Simulation summary

When the bond scission of adsorbed CH3C(O)NCH that gives CH3C(O)NC* and H* on ruthenium (10-15) is calculated with r2SCAN+rVV10//rev-vdW-DF2 (remark: the same calculation in rev-vdW-DF2 missed its lab check), the activation energy from the adsorbed reactant is 0.38 eV.

When the reaction Al(EtCp)I2* → Al(EtCp)I* + I* on Al/Ir-terminated IrAl(110) is calculated with r2SCAN+rVV10//rev-vdW-DF2 (remark: the same calculation in rev-vdW-DF2 missed its lab check; the barrier may be too low, as DFT didn't follow the whole path; the barrier may be far too high, as the path may not begin at the reactant's lowest pose), the activation energy from the adsorbed reactant is 0.64 eV and the energy of the activated complex relative to the reactant in the gas phase is -3.49 eV.